Simulation summary

Calculations on tetragonal VW$_4$Si$_3$ (vanadium tungsten silicide) in I4/mcm with r2SCAN+SOC yield a calculated bandgap energy of 0.00 eV.
Calculations on a (11$\bar{2}$0) slab of trigonal BeZnTe$_2$ (beryllium zinc telluride) in P3m1 (8.2 Å film) with HSE06 yield a calculated bandgap energy of 2.95 eV.
Calculations on a (100) slab of CsHSe (about 10 Å thick (on the ordered crystal's own axes), with Tl for the outermost Cs) with HSE06 yield a calculated bandgap energy of 2.87 eV.
Calculations on a (100) slab of tetragonal TiNi$_2$Al$_5$ intermetallic in I4/mmm (7.8 Å film) with PBEsol yield a calculated bandgap energy of 0.00 eV.
With HSE03, we obtain for monoclinic FePd$_2$Ni$_6$ intermetallic in C2/m a calculated bandgap energy of 0.00 eV.
Calculations on Mg5STe3Se in Cm with DD-PBE0 yield a calculated bandgap energy of 3.05 eV.
Calculations on orthorhombic Cr$_3$Ir intermetallic in Immm with rMS-RPBEl yield a calculated bandgap energy of 0.00 eV. When Cr3Ir (Pm-3n) is measured, the band gap is 0 eV (a metal, no gap).
With r²SCAN, we obtain for Pt4CuAg in I-4m2 a calculated bandgap energy of 0.00 eV.
With HSE06, we obtain for rhombohedral CaPtAl$_2$ intermetallic in R3m a calculated bandgap energy of 0.00 eV.
With HSE06, we obtain for a (100) slab of tetragonal Zr$_2$RuGe$_2$ (zirconium ruthenium germanide) in P4/mbm (9.7 Å film) a calculated bandgap energy of 0.00 eV.
With HSE06, we obtain for a (11$\bar{2}$0) slab of rhombohedral AcTlSe$_2$ (actinium thallium selenide) in R$\bar{3}$m (13.5 Å film) a calculated bandgap energy of 2.32 eV.
With HSE06, we obtain for a (010) slab of WPt$_2$ intermetallic (about 8 Å thick) a calculated bandgap energy of 0.00 eV.
Calculations on monoclinic TiVO$_4$ (titanium vanadium oxide) in P2$_1$/m with PBEsol+SOC yield a calculated bandgap energy of 0.20 eV.
With HSE06, we obtain for a (110) slab of tetragonal LaSc$_2$Al$_3$ intermetallic in P4/mmm (4.9 Å film) a calculated bandgap energy of 0.00 eV.
With HSEsol, we obtain for a (110) slab of orthorhombic V$_2$Cr$_2$GaSe$_8$ (vanadium chromium gallium selenide) in Imm2 (5.0 Å film) a calculated bandgap energy of 0.81 eV.
Calculations on Ca6GaAl in I4/mmm with HSE06 yield a calculated bandgap energy of 0.00 eV.
Calculations on rhombohedral Li$_2$HCl in R$\bar{3}$m with HSE06@PBE yield a calculated bandgap energy of 5.10 eV.
With HSEsol, we obtain for the (100) surface of CsAuClF2 in C2/m (9.4 Å film) a calculated bandgap energy of 2.32 eV.
Calculations on an atomically thin sheet of monoclinic WMoSSe$_3$ in Pm (1 layer) with LDA yield a calculated bandgap energy of 1.49 eV.
Calculations on a (010) slab of monoclinic Ag$_5$SnSe$_6$ (silver tin selenide) in C2/m (5.8 Å film) with HSE06 yield a calculated bandgap energy of 0.00 eV.
With PBEsol, we obtain for the (001) surface of VSi2O6 in C2/c (7.5 Å film) a calculated bandgap energy of 0.00 eV.
Calculations on WC-type NbN in P$\bar{6}$m2 with LAK yield a calculated bandgap energy of 0.00 eV. Experiment gives NbN (δ, cubic, Fm-3m) a band gap of 0 eV (a metal, no gap).
With r2SCAN+SOC, we obtain for hexagonal Mg$_3$La$_3$PdAu$_2$ intermetallic in P$\bar{6}$2m a calculated bandgap energy of 0.00 eV.
Calculations on a (11$\bar{2}$0) slab of MgZnIn intermetallic (about 9 Å thick, with Al for the outermost In) with HSE06 yield a calculated bandgap energy of 0.00 eV.